| crystal | system | method | remark | result |
|---|---|---|---|---|
| c-BN | interstitial Zn, charge +2, no free-carrier scattering, 1e20 defects/cm³ | r²SCAN + T-matrix and Boltzmann transport | this method missed its lab check on dopants that give free carriers; the defect's scattering is probably a little low | lattice thermal conductivity (T = 300 K, boundary mean free path Λ_b = 20 nm) 48.2 W/mK; lattice thermal conductivity (T = 300 K, boundary mean free path Λ_b = 100 nm) 100 W/mK; lattice thermal conductivity (T = 300 K, boundary mean free path Λ_b = 1000 nm) 155 W/mK |
| amorphous In-Ga-Zn-O (In:Ga:Zn = 1:3:6) | O atom (bonded to 2 In and 2 Zn at 1.93 to 2.26 Å), defect-free, quenched sample 3 | DFT (r2SCAN) | such values missed their lab check; a learned potential made the glass | nuclear quadrupole coupling constant C_Q of ¹⁷O -2.70 MHz; asymmetry parameter of the nuclear quadrupole interaction 0.67 |